Computed values

DFT-r2SCAN gives a Be-for-Si substitution (Be_Si) in NiSi (nickel monosilicide) (Pnma) a Be Bader charge of 1.48 e, a Be site moment, m(Be) of 0 μ_B, a relaxation volume ΔV_rel of -4.4 Å³, a shortest Be-Ni interatomic distance of 2.25 Å and a shortest Be-Si interatomic distance of 2.56 Å.
r2SCAN molecular dynamics gives the recoil ejection of Fe from the surface of clean Fe(100) (kick along the outward normal to the Fe atom, which has 9 Fe-Fe bonds to the surface and is outermost, 0.65 nm² cell at 0 K, one trajectory after a recoil of 5.865 eV) a sphere-integrated magnetic moment on the Fe after 137.11 fs of 3.61 μ_B and a sphere-integrated magnetic moment on the Fe after 170.74 fs of 3.63 μ_B.
r2SCAN+rVV10//rev-vdW-DF2 gives the reaction SiH3CH3* → CH3* + SiH3* on Si-terminated MnP-type RhSi(011) (axes b < a < c) precovered with 4.4 PF3 per nm² (1.58 nm² cell) (remark: not checked against measurements) an energy of reaction with all species adsorbed separately of -0.56 eV.
DFT-r2SCAN predicts that a Zn atom (bonded to 4 O; 3.79 Å from the defect) at interstitial H (charge +1; as a hydroxyl; nearest metals Zn at 2.3 Å, Zn at 2.4 Å, Zn at 2.8 Å, Zn at 2.8 Å and Zn at 2.8 Å) in amorphous ternary oxide containing indium and zinc in a mole ratio of 1 to 5 (remark: such values missed their lab check; a learned potential made the glass) has a ⁶⁷Zn NMR quadrupolar coupling parameter C_Q of -18.9 MHz and an asymmetry parameter of the nuclear quadrupole interaction of 0.67.
r2SCAN ΔSCF on r2SCAN+rVV10 geometries gives a surface Hf atom (bonded to 3 O and 4 F, and to N of the adsorbate; 2.7 Å below the adsorbate-free surface's top heavy atom) beside intact adsorbed N2 on F/a-HfO2 at 6.7 F atoms nm⁻² (coverage 0.84 per nm²) (remark: its lab check passed, but had no case like this; one small patch, and a learned potential made the glass; the surface is metastable, as it has a lower form; less sure for a transition metal in a compound) a Hf 4f7/2 core-level shift with respect to the substrate line of 0.94 eV, an initial-state contribution to the Hf 4f7/2 core-level shift relative to the substrate peak of 0.72 eV and a final-state (screening) contribution to the Hf 4f7/2 binding energy shift from the substrate line of 0.22 eV.
DFT-r2SCAN predicts that an O atom (bonded to 3 Ga; 3.82 Å from the defect) at an O vacancy (charge 0; the missing O was bonded to 3 Ga; nearest metals Ga at 1.5 Å, In at 2.2 Å, Ga at 2.8 Å, Ga at 2.9 Å and Ga at 3.4 Å) in amorphous In-Ga oxide (In:Ga = 1:2) (remark: such values missed their lab check; a learned potential made the glass) has a ¹⁷O quadrupole coupling constant (C_Q) of 5.87 MHz and an asymmetry parameter of the nuclear quadrupole interaction of 0.47.
HISS predicts that a near-interfacial O_i defect in the SiO2-on-4H-SiC(11-20) structure (3.5 Å into the amorphous SiO2 from interface 1, bonded to 1 O + 1 Si at charge +1, bonded to 2 Si at charge -2, Fermi level at the VBM of 4H-SiC, against O2 molecules) (remark: one site in one model; not converged with the cell's size; not checked against measurements) has a ΔE_f, charge state +1 of 2.32 eV and a ΔE_f, charge state 0 of 1.61 eV.
PBE0-D3(BJ)//ωB97X-D3(BJ) predicts that an intermediate in the gas-phase ligand-exchange reaction WO2Cl2 + In(CH3)3 → WO2(CH3)Cl + In(CH3)2Cl (singlet, whose only reacting bonds are the old W-Cl and the new W-C) (remark: not checked against measurements) has a ΔH(298 K) relative to separated reactants of -33.1 kJ mol⁻¹.
LAK on r2SCAN geometries gives Ga-site-doped GaP (F-43m) with 7.7×10²⁰ Be atoms per cm³ (3.12% of that sublattice) (periodic array of neutral dopants, at the undoped r2SCAN lattice, no spin-orbit coupling) (remark: not checked against measurements) a host-core-aligned shift of the valence band maximum (VBM) with doping of 0.059 eV, a Bloch character retained by the valence band edge of 99 %, a proportion of the VBM wavefunction residing on Be of 0.7 %, a doping-induced conduction band edge shift (aligned at the host cores) of 0.058 eV, an unfolded weight at the conduction band edge E_c of 99 % and a Be share of the CB edge of 0.5 %.
r2SCAN+rVV10 gives the reaction Ba* + F* + HNMe2(g) → Ba(NMe2)* + HF(g) at a top Ba atom (originally bonded to 7 F) on BaF2(111) (1.48 nm² cell) (remark: not checked against measurements) a ΔE_uptake of the ligand of 2.22 eV.
DFT-r2SCAN predicts that a Nb-for-Al substitution (Nb_Al) in AlCTa2 (P63/mmc) (remark: not checked against measurements) has a solution energy of Nb relative to bulk Nb and bulk Al of 0.83 eV.
DFT-HSE06 gives Ti in an interstitial position (Ti_i) in GaAs (gallium arsenide) (charge +2, spin 1, about C3v symmetry, nucleus: As with 4 Ga at 2.48 to 2.52 Å and 1 Ti at 2.87 Å, 2.87 Å from the atom with the most spin, mean of 3 alike) (remark: the isotropic part lacks core polarization; in a test radical the isotropic part was over 25% off the all-electron value) an arsenic-75 hyperfine tensor eigenvalue with the smallest absolute value of -4.59 MHz, a principal HFCC A(⁷⁵As), intermediate in magnitude of -9.24 MHz and a largest-magnitude principal value of the ⁷⁵As hyperfine tensor of 25.3 MHz.
DFT-HSE06 predicts that H in an interstitial position (H_i) in ZnSe (zinc selenide) (net spin 1 μB at charge 0 and 0 μB at charge -1) (remark: one charge is never the lowest (negative U); such energies were too low in their lab check) has a vertical emission energy for radiative capture of an electron by the defect in charge state 0 of 0.23 eV, a vertical excitation energy from the defect level to the CBM, initial charge state -1 of 2.05 eV, an E_em for hole capture at q = -1 (vertical, if radiative) of 0.37 eV and an E_opt (vertical), hole photoionization to the valence band from charge 0 of 2.19 eV.
DFT-HSE06 gives a Re-for-Zr substitution (Re_Zr) in zircon (ZrSiO4) (with the pure elements as reservoirs) (remark: a hybrid suits this metal reservoir poorly; not checked against measurements) a defect formation energy at the valence band maximum (q = -1) of 14.20 eV, a defect formation energy at the valence band maximum (q = -2) of 20.02 eV and a defect formation energy at the valence band maximum (q = -3) of 26.32 eV.
LAK on r2SCAN geometries predicts that a Zn atom (bonded to 4 O; 3.92 Å from the defect) at interstitial H (charge -1; as H on metal; nearest metals In at 1.9 Å, Ga at 1.9 Å, Zn at 2.0 Å, Ga at 3.1 Å and Ga at 3.3 Å) in amorphous In-Ga-Zn oxide (In:Ga:Zn = 1:3:2) (remark: such values missed their lab check; a learned potential made the glass; usually not the lowest form at this charge) has a ⁶⁷Zn NMR quadrupolar coupling parameter C_Q of 25.9 MHz.
transition-state theory with Eckart tunneling on r2SCAN-D4//ωB97X-D3(BJ) gives the gas-phase reaction of MoOCl3 with CH3CH(CH3)OH giving MoO(CH3CH(CH3)O)Cl2 and HCl (remark: the same calculation in ωB97M-V missed its lab check on rates; overstated, as the saddle lies below the reactants) a log₁₀[k_∞(100 °C)/(cm³ molec⁻¹ s⁻¹)] of -12.5, a log₁₀[k_∞(200 °C)/(cm³ molec⁻¹ s⁻¹)] of -13.2, a log₁₀[k_∞(300 °C)/(cm³ molec⁻¹ s⁻¹)] of -13.7 and a log₁₀[k_∞(400 °C)/(cm³ molec⁻¹ s⁻¹)] of -14.0.